DFT results

| compound | space group | functional | remark | theoretical bandgap [eV] |
|---|---|---|---|---|
| La2CuMnPO2Te | P4/nmm | HSE | - | 1.34 |
| KMgAs | P4/nmm | HSE | - | 2.03 |
| Mn(NH2)2 | P42/nmc | HSE | - | 3.41 |
| Hf3P4 (hafnium phosphide) | Pm | r²SCAN+rVV10 | - | 0.00 |
| Cd3IrO6 | Ia-3 | HSE | - | 1.55 |
| K3DyF6 (potassium dysprosium fluoride) | P21/c | HSE | 4f levels left out | 8.71 |
| NbSeO4 | Pnma | HSE06+D3 | - | 3.34 |
| Mg4NiMn3O8 (magnesium nickel manganese oxide) | C222 | HSE | - | 3.47 |
| Ca3PaHf3TaO14 | R-3m | HSE | - | 4.59 |
| Bi8IrO15 (bismuth iridium oxide) | P1 | r²SCAN | - | 0.46 |
| NaSrOsTcO6 | R3 | HSE | - | 1.96 |
| Sm4EuNi3C | Pmmm | r²SCAN | 4f levels left out | 0.00 |
| Ti3MnN (titanium manganese nitride) | Pm-3m | r²SCAN | - | 0.00 |
| TiIrP (titanium iridium phosphide) | F-43m | HSEsol | - | 1.80 |
| FeIr3Al2 | P-3m1 | r²SCAN | - | 0.00 |
| Cs2RbNbSe4 | P212121 | HSEsol | - | 2.89 |